Computed values

r2SCAN+rVV10 run on amorphous HfO2 with 6.7 OH per nm², dichlorobis(cyclopentadienyl)hafnium adsorbed, 1.19 nm² cell (remark: not checked against measurements; one patch of a glass that a learned potential made) finished: molecular adsorption energy (negative if bound) = -1.34 eV
rev-vdW-DF2//r2SCAN+rVV10 run on bare (110) face of molybdenum, tricarbonyl(cycloheptatriene)molybdenum adsorbed on a full inhibitor layer of butylphosphonic acid (bound by BuPO3H2 → PC4H10O3* + ½ H2; 5.9 per nm²), less one molecule per cell,, 1.54 nm² cell (remark: not checked against measurements; the reference layer relaxed to a lower form) finished: molecular adsorption energy (negative if bound) = -0.51 eV
rev-vdW-DF2//r2SCAN+rVV10 run on amorphous Al2O3 with 7.2 OH per nm², MoO2Cl2 adsorbed on a full inhibitor layer of HCOOH (bound by HCOOH + OH* → CHO2* + H2O; 4.5 per nm²), 1.11 nm² cell (remark: not checked against measurements; one patch of a glass that a learned potential made; the slab has a lower form) finished: molecular adsorption energy (negative if bound) = -0.83 eV
rev-vdW-DF2//r2SCAN+rVV10 run on a-TiO2 slab with 4.1 surface OH per nm², Mo(CO)6 adsorbed, 1.46 nm² cell (remark: not checked against measurements; one patch of a glass that a learned potential made) finished: molecular adsorption energy (negative if bound) = -0.53 eV
rev-vdW-DF2//r2SCAN+rVV10 run on bare (111) face of copper, tricarbonyl(trimethylenemethane)ruthenium adsorbed on a full inhibitor layer of diethyl sulfide (bound by Et2S → C4H9S* + ½ H2; 2.7 per nm²), less one molecule per cell,, 1.48 nm² cell (remark: not checked against measurements; the inhibitors move aside, over an unknown barrier) finished: molecular adsorption energy (negative if bound) = -0.22 eV
optB88-vdW//r2SCAN+rVV10 run on a-InGaZnO4 slab with 6.9 surface OH per nm², bis(ethylcyclopentadienyl)ruthenium adsorbed on a full inhibitor layer of (dimethylamino)trimethylsilane (bound by SiMe3(NMe2) + H* → SiC3H9* + C2H7N; 3.4 per nm²), less one molecule per cell,, 1.16 nm² cell (remark: not checked against measurements; one patch of a glass that a learned potential made; the slab has a lower form) finished: molecular adsorption energy (negative if bound) = -1.01 eV
r2SCAN+rVV10 run on hydroxylated m-ZrO2(-111) with 4.5 bridging OH/nm², bis(ethylcyclopentadienyl)ruthenium adsorbed on a full inhibitor layer of acetylacetone (enol) (bound by Hacac + OH* → C5H7O2* + H2O; 3.0 per nm²), 1.33 nm² cell (remark: not checked against measurements) finished: molecular adsorption energy (negative if bound) = -0.71 eV
r2SCAN+rVV10 run on amorphous Si3N4 with 4.3 NH2 and 4.3 NH per nm², carrying the product of N-H* + Ru(EtCp)2 → N-Ru(EtCp)* + EtCpH, H2 adsorbed, 1.16 nm² cell (remark: not checked against measurements; one patch of a glass that a learned potential made; the precursor's own reaction is doubtful; the slab has a lower form) finished: molecular adsorption energy (negative if bound) = -0.11 eV
ωB97M-V//r2SCAN+rVV10 run on a-SiO2 slab with 4.1 surface OH per nm², Mo(CO)6 adsorbed on a full inhibitor layer of trimethoxy(propyl)silane (bound by Si(nPr)(OMe)3 + H* → SiC5H13O2* + CH4O; 2.8 per nm²), less one molecule per cell,, 1.45 nm² cell (remark: not checked against measurements; one patch of a glass that a learned potential made; the slab has a lower form) finished: molecular adsorption energy (negative if bound) = -0.76 eV
rev-vdW-DF2//r2SCAN+rVV10 run on disordered RuO2 adlayer on Ru(0001) with surface OH coverage of 3.8 per nm² (model of native RuOx on Ru), tetrakis(dimethylamido)hafnium adsorbed on a full inhibitor layer of (dimethylamino)trimethylsilane (bound by SiMe3(NMe2) + H* → SiC3H9* + C2H7N; 2.5 per nm²), 1.57 nm² cell (remark: not checked against measurements; its electronic state is in doubt; one patch of a glass that a learned potential made) finished: molecular adsorption energy (negative if bound) = -0.61 eV
r2SCAN+rVV10 run on bare (110) face of tungsten, (cyclopentadienyl)tris(dimethylamido)hafnium adsorbed on a full inhibitor layer of trimethoxy(propyl)silane (bound by Si(nPr)(OMe)3 → SiC5H13O2* + CH2O* + ½ H2; 2.0 per nm²), 1.48 nm² cell (remark: not checked against measurements) finished: molecular adsorption energy (negative if bound) = -0.92 eV
optB88-vdW//r2SCAN+rVV10 run on bare (0001) face of ruthenium, tetrakis(dimethylamido)hafnium adsorbed on a full inhibitor layer of (dimethylamino)trimethylsilane (bound by SiMe3(NMe2) → SiC5H14N* + ½ H2; 1.9 per nm²), less one molecule per cell,, 1.57 nm² cell (remark: not checked against measurements) finished: molecular adsorption energy (negative if bound) = -1.92 eV